[r²SCAN] indium zinc oxide (amorphous, 2 In per 1 Zn), In atom (bonded to 5 O; to 6 O without the defect; 2.56 Å from the defect) at an O vacancy (charge 0; the missing O was bonded to 4 In; nearest metals In at 2.0 Å, In at 2.0 Å, In at 2.5 Å, In at 2.6 Å and In at 3.3 Å) (remark: such values missed their lab check, which had only other elements; a learned potential made the glass; it may ionize in a larger cell; includes a lasting rearrangement of the glass): QCC C_Q for In-115 = -152 MHz, electric-field-gradient (EFG) asymmetry η = 0.82
[r²SCAN] amorphous oxide with a metal composition of In:Ga:Zn = 3:2:1, In atom (bonded to 6 O; 3.97 Å from the defect) at an O vacancy (charge 0; the missing O was bonded to 1 In and 2 Ga; nearest metals In at 1.7 Å, Ga at 1.8 Å, Ga at 2.6 Å, Ga at 3.1 Å and In at 3.8 Å) (remark: such values missed their lab check, which had only other elements; a learned potential made the glass): QCC C_Q for In-115 = -131 MHz, electric-field-gradient (EFG) asymmetry η = 0.89
[HSE06 on r2SCAN geometries] amorphous In-Zn oxide (In:Zn = 1:2), In atom (bonded to 6 O at 2.10 to 2.34 Å), defect-free, quenched sample 5 (remark: such values missed their lab check, which had only other elements; a learned potential made the glass): QCC C_Q for In-115 = 197 MHz
[HSE06 on r2SCAN geometries] indium zinc oxide (amorphous, 5 In per 1 Zn), In atom (bonded to 5 O; 3.15 Å from the defect) at an O vacancy with one H 3.7 Å away (charge -1; as H on metal; the missing O was bonded to 3 In; the metals nearest to the vacant site are In at 1.9 Å, In at 2.0 Å, In at 2.4 Å, In at 2.7 Å and Zn at 4.0 Å) (remark: such values missed their lab check, which had only other elements; a learned potential made the glass; the structure isn't a minimum in HSE06; it may ionize in a larger cell; metals trap two of the electrons, and in HSE06 such forms are almost never as stable as charge +1): QCC C_Q for In-115 = 334 MHz
[HSE06 on r2SCAN geometries] indium gallium oxide (amorphous, 1 In per 5 Ga), In atom (bonded to 6 O at 2.12 to 2.57 Å), pristine, quenched model 7 (remark: such values missed their lab check, which had only other elements; a learned potential made the glass): QCC C_Q for In-115 = 235 MHz
[r²SCAN] amorphous oxide with a metal composition of In:Ga:Zn = 2:3:1, In atom (bonded to 5 O; 2.70 Å from the defect) at interstitial H (charge +1; as a hydroxyl; nearest metals Zn at 2.5 Å, Ga at 2.6 Å, In at 2.6 Å, In at 2.7 Å and In at 2.7 Å) (remark: such values missed their lab check, which had only other elements; a learned potential made the glass): QCC C_Q for In-115 = 116 MHz, electric-field-gradient (EFG) asymmetry η = 0.31
[LAK on r2SCAN geometries] indium zinc oxide (amorphous, 1 In per 3 Zn), In atom (bonded to 5 O and 1 H; to 6 O without the defect; 2.07 Å from the defect) at an O vacancy holding one H (charge -1; as H on metal; the missing O was bonded to 2 In and 2 Zn; nearest metals Zn at 1.9 Å, In at 1.9 Å, Zn at 2.1 Å, In at 2.4 Å and Zn at 2.7 Å) (remark: such values missed their lab check, which had only other elements; a learned potential made the glass; it may ionize in a larger cell; metals trap two of the electrons, and in HSE06 such forms are almost never as stable as charge +1): QCC C_Q for In-115 = 150 MHz
[LAK on r2SCAN geometries] a-InGaZnO4 obtained at a quenching rate of 3 K ps⁻¹, In atom (bonded to 6 O; 3.89 Å from the defect) at an O vacancy with one H 2.2 Å away (charge -1; as H on metal; the missing O was bonded to 2 Ga and 1 Zn; the metals nearest to the vacant site are Ga at 1.6 Å, Ga at 1.6 Å, Zn at 2.1 Å, Ga at 3.2 Å and Zn at 3.4 Å) (remark: such values missed their lab check, which had only other elements; a learned potential made the glass; metals trap two of the electrons, and in HSE06 such forms are almost never as stable as charge +1): QCC C_Q for In-115 = -190 MHz
[r²SCAN] indium gallium oxide (amorphous, 2 In per 1 Ga), In atom (bonded to 5 O at 2.05 to 2.24 Å), pristine, quenched model 5 (remark: such values missed their lab check, which had only other elements; a learned potential made the glass): QCC C_Q for In-115 = 305 MHz, electric-field-gradient (EFG) asymmetry η = 0.53
[HSE06 on r2SCAN geometries] am-In2O3, In atom (bonded to 5 O at 2.00 to 2.25 Å), pristine, quenched model 7 (remark: such values missed their lab check, which had only other elements; a learned potential made the glass; the sign means little, as η is near 1): QCC C_Q for In-115 = 252 MHz
[HSE06 on r2SCAN geometries] amorphous In-Ga-Zn oxide (In:Ga:Zn = 1:1:4), In atom (bonded to 6 O at 2.09 to 2.52 Å), defect-free, quenched sample 6 (remark: such values missed their lab check, which had only other elements; a learned potential made the glass; the sign means little, as η is near 1): QCC C_Q for In-115 = 265 MHz
[r²SCAN] indium gallium oxide (amorphous, 3 In per 1 Ga), In atom (bonded to 4 O; 3.04 Å from the defect) at interstitial H (charge +1; as a hydroxyl; nearest metals In at 2.4 Å, In at 2.6 Å, Ga at 2.8 Å, In at 2.8 Å and In at 3.0 Å) (remark: such values missed their lab check, which had only other elements; a learned potential made the glass; includes a lasting rearrangement of the glass): QCC C_Q for In-115 = 199 MHz, electric-field-gradient (EFG) asymmetry η = 0.76
[HSE06 on r2SCAN geometries] amorphous In-Ga-Zn oxide (In:Ga:Zn = 10:1:1), In atom (bonded to 6 O; 3.31 Å from the defect) at an O vacancy with one H 3.1 Å away (charge -1; as H on metal; the missing O was bonded to 4 In; the metals nearest to the vacant site are In at 1.7 Å, In at 1.9 Å, In at 2.2 Å, In at 3.1 Å and In at 3.7 Å) (remark: such values missed their lab check, which had only other elements; a learned potential made the glass; it may ionize in a larger cell; metals trap two of the electrons, and in HSE06 such forms are almost never as stable as charge +1): QCC C_Q for In-115 = 163 MHz
[HSE06 on r2SCAN geometries] amorphous In-Zn oxide (In:Zn = 1:5), In atom (bonded to 5 O; 3.19 Å from the defect) at interstitial H (charge +1; as a hydroxyl; nearest metals Zn at 2.4 Å, Zn at 2.6 Å, Zn at 2.6 Å, Zn at 2.8 Å and Zn at 2.9 Å) (remark: such values missed their lab check, which had only other elements; a learned potential made the glass; includes a lasting rearrangement of the glass): QCC C_Q for In-115 = -178 MHz
[r²SCAN] indium gallium oxide (amorphous, 1 In per 1 Ga), In atom (bonded to 5 O; 3.07 Å from the defect) (the higher in coupling of 2 such) at interstitial H (charge -1; as H on metal; nearest metals Ga at 1.7 Å, Ga at 2.0 Å, In at 3.1 Å, In at 3.1 Å and In at 3.3 Å) (remark: such values missed their lab check, which had only other elements; a learned potential made the glass; usually not the lowest form at this charge): QCC C_Q for In-115 = 183 MHz, electric-field-gradient (EFG) asymmetry η = 0.71
[r²SCAN] amorphous oxide with a metal composition of In:Ga:Zn = 2:1:2, In atom (bonded to 6 O; 3.49 Å from the defect) at an O vacancy with one H 3.2 Å away (charge -1; as H on metal; the missing O was bonded to 1 In, 1 Ga and 2 Zn; the metals nearest to the vacant site are Ga at 1.5 Å, In at 1.9 Å, Zn at 2.2 Å, In at 3.0 Å and In at 3.6 Å) (remark: such values missed their lab check, which had only other elements; a learned potential made the glass; metals trap two of the electrons, and in HSE06 such forms are almost never as stable as charge +1): QCC C_Q for In-115 = 244 MHz, electric-field-gradient (EFG) asymmetry η = 0.68
[r²SCAN] indium gallium oxide (amorphous, 1 In per 2 Ga), In atom (bonded to 5 O; 3.64 Å from the defect) at interstitial H (charge +1; as a hydroxyl; nearest metals Ga at 2.4 Å, Ga at 2.5 Å, In at 2.5 Å, Ga at 2.6 Å and In at 2.8 Å) (remark: such values missed their lab check, which had only other elements; a learned potential made the glass): QCC C_Q for In-115 = -98 MHz, electric-field-gradient (EFG) asymmetry η = 0.74
[r²SCAN] amorphous oxide with a metal composition of In:Ga:Zn = 3:1:1, In atom (bonded to 5 O; to 6 O without the defect; 2.25 Å from the defect) at an O vacancy (charge +2; the missing O was bonded to 2 In and 1 Ga; nearest metals Ga at 2.1 Å, In at 2.2 Å, In at 2.3 Å, In at 3.2 Å and Zn at 3.3 Å) (remark: such values missed their lab check, which had only other elements; a learned potential made the glass; includes a lasting rearrangement of the glass): QCC C_Q for In-115 = -185 MHz, electric-field-gradient (EFG) asymmetry η = 0.72
[LAK on r2SCAN geometries] amorphous oxide with a metal composition of In:Ga:Zn = 5:1:3, In atom (bonded to 5 O and 1 H; to 5 O without the defect; 2.07 Å from the defect) at an O vacancy holding one H (charge -1; as H on metal; the missing O was bonded to 3 In and 1 Zn; nearest metals In at 1.6 Å, In at 2.0 Å, Zn at 2.1 Å, In at 2.7 Å and In at 3.4 Å) (remark: such values missed their lab check, which had only other elements; a learned potential made the glass; it may ionize in a larger cell; metals trap two of the electrons, and in HSE06 such forms are almost never as stable as charge +1): QCC C_Q for In-115 = -130 MHz
[r²SCAN] amorphous oxide with a metal composition of In:Ga:Zn = 2:1:1, In atom (bonded to 4 O; 3.85 Å from the defect) at an O vacancy with one H 2.6 Å away (charge -1; as H on metal; the missing O was bonded to 3 In; the metals nearest to the vacant site are In at 1.7 Å, In at 1.8 Å, In at 2.3 Å, In at 3.1 Å and Ga at 3.4 Å) (remark: such values missed their lab check, which had only other elements; a learned potential made the glass; it may ionize in a larger cell; metals trap two of the electrons, and in HSE06 such forms are almost never as stable as charge +1): QCC C_Q for In-115 = 146 MHz, electric-field-gradient (EFG) asymmetry η = 0.50
[HSE06 on r2SCAN geometries] amorphous oxide with a metal composition of In:Ga:Zn = 5:1:6, In atom (bonded to 5 O at 2.09 to 2.19 Å), pristine, quenched model 5 (remark: such values missed their lab check, which had only other elements; a learned potential made the glass): QCC C_Q for In-115 = 155 MHz
[r²SCAN] amorphous In-Ga-Zn oxide (In:Ga:Zn = 2:1:3), In atom (bonded to 5 O and 1 H; to 6 O without the defect; 1.98 Å from the defect) at an O vacancy holding one H (charge +1; as H on metal; the missing O was bonded to 3 In and 1 Zn; nearest metals In at 2.0 Å, In at 2.1 Å, Zn at 2.5 Å, In at 2.6 Å and Zn at 3.2 Å) (remark: such values missed their lab check, which had only other elements; a learned potential made the glass): QCC C_Q for In-115 = 98 MHz, electric-field-gradient (EFG) asymmetry η = 0.63